First-principles data

BiSb<sub>3</sub>Se<sub>6</sub> (#6) | PET-OMAD-S+D3(BJ) (machine-learned potential) | bulk modulus: 49 GPa
rutile MgF2 (P42/mnm), started as Pnnm | r²SCAN+D4 | total energy with respect to the rutile-type structure: 0.00 meV per atom
ZnBeTe<sub>2</sub> (#31) | r²SCAN | ΔE<sub>f</sub>: -0.5 eV atom⁻¹
MoN<sub>2</sub> (#227) | GGA-PBEsol | average volume per atom: 25 Å3/atom
Na<sub>3</sub>Au (#139) | r²SCAN | average volume per atom: 24 Å3/atom
Sn2NbS3Se3 (P3m1), at 2 GPa | HSE06+D3(BJ) | N(E) within ~0.2 eV of E<sub>F</sub>: 0.212 states/eV per atom
NbTaCN (#164), on the lattice of TaMoCN | GGA-PBEsol | phonon-limited in-plane resistivity ρ<sub>ab</sub> at 300 K: 25.08 uOhm cm | phonon-induced electrical resistivity in the c direction at 300 K: 64.62 uOhm cm | electron-phonon coupling constant λ: 0.632 | electron mean free path at 300 K: 3.746 nm
SnZrLi<sub>6</sub> (#38) | GGA-PBEsol | average volume per atom: 19 Å3/atom